Computed values

As measured, unstrained MgO (NaCl type, Fm-3m) has a band gap of 8.0 eV. Within PBE+D3(BJ), B4 magnesium monoxide (uniaxially strained by -2.4% along [1-100], zero transverse strain) is found to have a calculated minimum vertical band gap of 3.321 eV.

Within PBE+SOC, Hf3ZrN4 (space group P-1) (C2/m order with 42% unlike pairs) is found to have a DOS near EF (about ±0.4 eV) of 0.288 states/eV per atom.

Ti3HfC4 (space group #215) was studied in PET-OMAD-S (machine-learned potential), where its longitudinal sound speed in the polycrystalline material equals 6.276 km s⁻¹, its polycrystalline shear wave velocity equals 2.886 km s⁻¹ and its Debye temperature derived from elastic moduli equals 406.3 K.

Al7InN8 (space group #123) was studied in PBEsol, where its hole effective mass (harmonic mean over directions) equals 0.435 mₑ.

Within PBE, NiCeLaO4 (space group #107) (ε_biax = +3% in the (001) plane, all other strains zero) (remark: doubtful) is found to have a DOS near EF (about ±0.2 eV) of 0.937 states/eV per atom, a degree of spin polarisation around EF of 78.38 %, a largest local spin magnetic moment μ_spin of 0.592 Bohr magnetons, a strain energy per atom of 15.77 meV atom⁻¹ and an avg. in-plane stress (+ = tension) of 8.005 GPa.

Within LDA, In2CaC2 (space group #10) is found to have a DOS near EF (about ±0.2 eV) of 0.291 states/eV per atom.

Within PET-OMat-S (machine-learned potential), Cs4HfGeCl12 (space group R-3m) is found to have a polycrystalline shear modulus in the Voigt-Reuss-Hill approximation of 4.34 GPa, a VRH Young's modulus of 11.19 GPa, an elastic stiffness c11 of 14.69 GPa, an elastic stiffness c12 of 5.92 GPa, an elastic stiffness c13 of 5.62 GPa and an elastic stiffness c33 of 16.24 GPa.

Heusler TiCo2Mn (space group Fm-3m) was studied in PBE, where its DOS near EF (about ±0.2 eV) equals 0.488 states/eV per atom, its mean magnitude of the group velocity on the Fermi surface equals 2.986 10⁵ m/s, its degree of spin polarisation around EF equals 61.24 %, its polycrystalline shear modulus in the Voigt-Reuss-Hill approximation equals 80.20 GPa, its VRH Young's modulus equals 208.3 GPa and its elastic stiffness c11 equals 241.8 GPa.

Al3PAs2 (space group #156) was studied in r2SCAN, where its formation energy per atom equals -0.66 eV per atom.

Sn3STe2 (space group #164) was studied in SevenNet-0 (machine-learned potential), where its V/N equals 30.0 Å³/atom.

Co8IrTa2Ti (space group #8) was studied in PBE, where its V/N equals 12.2 Å³/atom.

Within mBJ, FeY2NaO6 (space group #148) (uniaxially strained by +3% along [0001], zero transverse strain) is found to have a me* of 2.89 mₑ.

Within PBEsol, AlGaPSb (space group #17) is found to have an energy relative to the Pmm2 ordering of -0.385 meV atom⁻¹.

La2ScTiO6 (space group I4/m) was studied in r2SCAN, where its net magnetization equals 0.10 μB/atom.

Al6TaTi (space group #65) (biaxially strained by -3% in the (001) plane) was studied in PBE, where its calculated energy band gap equals 0.00 eV.

When MoO3 (molybdite, Pnma) is measured, the formation enthalpy is -745.2 kJ/mol (298 K). Within LDA, MoO3 (molybdic oxide) (space group #63) is found to have a formation energy per atom of -2.07 eV per atom.

Within PBEsol, fct PtCo is found to have a formation energy per atom of -0.08 eV per atom.

GaIn2P3 (space group #156) was studied in PBEsol, where its V/N equals 23.6 Å³/atom.

Within PET-OMat-S (machine-learned potential), AlGa2NSb2 (space group #156) (remark: without LO-TO splitting) is found to have a highest-frequency Γ mode without LO–TO splitting of 678 cm⁻¹.

Within LAK, Mn2SSe (space group P-6m2) (+2% uniaxial strain along [1-100]) is found to have a largest local spin magnetic moment μ_spin of 4.167 Bohr magnetons.

Fe2BaPAs (space group #107) was studied in PBEsol, where its DOS near EF (about ±0.2 eV) equals 0.563 states/eV per atom.

Nb4TaN5 (space group #166) was studied in PET-OMat-S (machine-learned potential), where its V/N equals 11.0 Å³/atom.

WTa3Hf2C6 (space group #5) (-2% axial strain in the [100] direction) was studied in PBE, where its DOS near EF (about ±0.4 eV) equals 0.292 states/eV per atom, its strain energy per atom equals 7.262 meV atom⁻¹ and its uniaxial stress (tension positive) equals -9.688 GPa.

MnCdSeTe (space group #8) was studied in r2SCAN, where its calculated energy band gap equals 1.01 eV.

Within LDA, YMgKN2 (space group #115) (at 1 gigapascals) is found to have a me* of 0.32 mₑ.

β-tellurium(VI) oxide (at 10 gigapascals) was studied in PBE (remark: without LO-TO splitting), where its highest-frequency Γ mode without LO–TO splitting equals 810 cm⁻¹.

Within PBEsol, ZnCdCu2O4 (space group #123) is found to have a DOS near EF (about ±0.2 eV) of 0.489 states/eV per atom, a polycrystalline shear modulus in the Voigt-Reuss-Hill approximation of 41.51 GPa, a VRH Young's modulus of 115.4 GPa, an elastic stiffness c11 of 217.3 GPa, an elastic stiffness c12 of 156.9 GPa and an elastic stiffness c13 of 153.5 GPa.

Within PBE, Hg2AsI (space group #166) is found to have a DOS near EF (about ±0.2 eV) of 0.459 states/eV per atom and a mean magnitude of the group velocity on the Fermi surface of 5.459 10⁵ m/s.

In2SbBi (space group R3m) (-0.8% biaxial strain in the (0001) plane) was studied in PBEsol, where its strain energy per atom equals 1.161 meV atom⁻¹ and its avg. in-plane stress (+ = tension) equals -0.638 GPa.

V2MgNa2O7 (space group #113) was studied in PBE+U, where its unit cell dimension a equals 8.406 Å and its c equals 5.224 Å.

Within PBE+D3(BJ), Sn4S7Se (space group P3m1) (+1.2% biaxial strain in the (0001) plane) is found to have a V/N of 23.2 Å³/atom.

Within PET-MAD-S 1.6+D3(BJ) (machine-learned potential), GaTlZnO4 (space group #160) (biaxially strained by +2.25% in the (10-10) plane) is found to have a strain energy per atom of 7.931 meV atom⁻¹ and an avg. in-plane stress (+ = tension) of 4.606 GPa.